{"compound": "boundary diffusion of Ti in hcp Ru along the (112̄1)[11̄00] symmetric tilt boundary", "method": "DFT-PBEsol", "remark": "the same calculation in r2SCAN missed its lab check", "segregation energy from its most stable site in bulk Ru (negative if bound) [eV]": -0.44}
{"compound": "silanol-terminated SiO₂ (α-cristobalite, (101) face) with 4.9 single ≡Si–OH sites per nm²", "system": "Y atom (in C12H14O3Y; bonded to 9 C, and to 2 O of the surface) of the adsorbed product of the step O-Y(MeCp)2* + O3 → O-Y(MeCp)(MeCpO3)* (earlier: Y(MeCp)3 binds at O-H and loses MeCp as MeCpH), areal coverage of 0.61 per square nanometer", "method": "r2SCAN ΔSCF on r2SCAN+rVV10 geometries", "remark": "not checked against measurements; the product may have lower forms; less sure for a transition metal in a compound", "core-level Y 3d5/2 binding-energy shift (relative to Y bonded to 15 C in gaseous Y(MeCp)3) [eV]": -0.05, "initial-state part of the Y 3d5/2 shift (relative to Y bonded to 15 C in gaseous Y(MeCp)3) [eV]": 0.23, "final-state (screening) part of the Y 3d5/2 shift (relative to Y bonded to 15 C in gaseous Y(MeCp)3) [eV]": -0.28}
{"compound": "gaseous SnCl2(OtBu)", "system": "name: (tert-butoxo)dichlorotin", "method": "binary-encounter-Bethe (BEB) theory on G0W0 levels//ωB97X-D3(BJ)", "remark": "not checked against measurements", "electron-impact ionization rate coefficient (Maxwellian electrons, kT = 2 eV) [m³/s]": 4.7e-16, "electron-impact ionization rate coefficient (Maxwellian electrons, kT = 3 eV) [m³/s]": 4.3e-15, "electron-impact ionization rate coefficient (Maxwellian electrons, kT = 5 eV) [m³/s]": 3e-14, "electron-impact ionization rate coefficient (Maxwellian electrons, kT = 10 eV) [m³/s]": 1.6e-13}
{"compound": "isolated slab with 8 metal-atom layers built from bulk P42/nmc Hf₀.₅Zr₀.₅O₂ in the (100) orientation", "system": "Miller indices referred to a 3.6 × 3.6 × 5.2 Å cell, alternating Hf and Zr planes, 3 NH₃ adsorbed per 37 Å² cell on each surface", "method": "r2SCAN+rVV10", "remark": "not checked against measurements; the bare film is only metastable; some molecules are loosely bound and turn easily; sensitive to the arrangement of H", "change in ionisation energy from the bare film (from the bulk band edge, mean of both faces) [eV]": -1.72}
{"compound": "the reaction 5 Ta(CH3)3Cl2(g) + 7/2 H2(g) + 6 NH3(g) → Ta5N6(s) + 15 CH4(g) + 10 HCl(g)", "method": "RPBE//rev-vdW-DF2", "remark": "this method missed its lab check, putting depositions too far uphill", "electronic reaction energy [eV]": -10.71, "reaction free energy with each gas at 1 bar (200 °C) [eV]": -15.75, "reaction free energy with each gas at 1 bar (300 °C) [eV]": -16.67, "reaction free energy with each gas at 1 bar (400 °C) [eV]": -17.55}
{"compound": "charge-compensated Ca-doped tetragonal Hf₀.₅Zr₀.₅O₂ (P42/nmc) with Ca on 6.25% of cation sites and vacancies on 3.12% of O sites", "system": "Hf₁₅Zr₁₅Ca₂O₆₂ SQS supercell, one configuration, matched to the polar phase's (111) plane at -2% biaxial strain, own lowest-energy orientation", "method": "DFT-r2SCAN", "remark": "the same calculation in r2SCAN+rVV10 missed its lab check; the tetragonal cell is distorted, and is tetragonal only on average", "energy relative to the polar Pca21 film [meV per formula unit]": -38.5}
{"compound": "Hf₀.₂₅Zr₀.₇₅O₂:Si (Pca2₁, Si on 3.12% of cation sites)", "system": "fully relaxed, one Zr₂₄Hf₇SiO₆₄ SQS, uniform shift-across (SA) switching path through Pbcm, O passing through the cation planes", "method": "DFT-r2SCAN", "remark": "the same calculation in r2SCAN+rVV10 missed its lab check; real films switch at far lower fields", "intrinsic coercive field from the path's steepest slope (forward) [MV/cm]": 17.7, "intrinsic coercive field from the path's steepest slope (backward) [MV/cm]": 17.8}
{"compound": "(001) face of fluorinated anatase TiO₂ with terminal F at 4.7 nm⁻² and a HF coverage of 1.6 nm⁻²", "system": "1.28 nm² supercell", "method": "r2SCAN+rVV10", "remark": "a rebuilt layer, which a real surface needn't reach", "highest occupied level of the slab's upper half (relative to vacuum) [eV]": -8.29, "lowest unoccupied level of the slab's upper half (relative to vacuum) [eV]": -5.50}
{"compound": "amorphous indium gallium oxide with an atomic In:Ga ratio of 2:1", "system": "In atom (bonded to 5 O; 3.64 Å from the defect) at interstitial H (charge -1; as a hydroxyl; nearest metals Ga at 2.4 Å, In at 2.5 Å, In at 2.6 Å, In at 2.6 Å and In at 2.9 Å)", "method": "HSE06 on r2SCAN geometries", "remark": "such values missed their lab check, which had only other elements; a learned potential made the glass; it may ionize in a larger cell; metals trap two of the electrons, and in HSE06 such forms are almost never as stable as charge +1", "quadrupole coupling C_Q of ¹¹⁵In [MHz]": 240}
{"compound": "thermal ALD of Co on Co(0001) from Co(acac)2, then chd", "system": "doses: 10 Pa for 2 s then 100 Pa for 10 s, with 5 s purges, acac: acetylacetonate, chd: 1,3-cyclohexadiene", "method": "a mean-field microkinetic model on optB88-vdW//rev-vdW-DF2 (worse than guessing on published processes)", "remark": "this model missed its lab check; the model has no sink for the precursor's carbon, so any that stays limits growth; saturation is unsure, as dense layers rebuild the surface; no growth of Co, with solid C favoured; that may be false, as this functional puts deposition too far uphill", "net Co growth per cycle (100 °C) [atoms/nm²]": 0.0082, "net Co growth per cycle (300 °C) [atoms/nm²]": 0.00, "net Co growth per cycle (400 °C) [atoms/nm²]": 0.00}
{"compound": "B4 zinc oxide", "system": "Cu_Zn–Na_Zn complex, charge -1, spin 1/2, about Cs symmetry, nucleus: O with 1 Cu at 1.86 Å, 2 Zn at 1.92 Å and 1 Na at 2.22 Å, 1.86 Å from the atom with the most spin", "method": "r2SCAN on HSE06 geometries", "remark": "in a test radical the isotropic part was over 25% off the all-electron value", "isotropic ¹⁷O hyperfine coupling a [MHz]": -36.1, "axial ¹⁷O hyperfine coupling b (A∥ = a + 2b) [MHz]": -23.6}
{"compound": "tetragonal SrTiO3", "space_group": "I4/mcm", "system": "Mo on Ti's site, net spin 0 μB at charge +2 and 1 μB at charge +1", "method": "DFT-r2SCAN", "remark": "depends on the cell's size; may include a distortion of the host itself; such values missed their lab check", "relaxation energy (charge +2, from the geometry of charge +1) [eV]": 0.79, "Huang Rhys factor (charge +2, from the geometry of charge +1)": 15, "effective phonon energy (charge +2, along the +2/+1 configuration coordinate) [meV]": 42, "effective phonon energy (charge +1, along the +2/+1 configuration coordinate) [meV]": 40, "emission width at 0 K (hole capture at charge +1) [eV]": 0.53}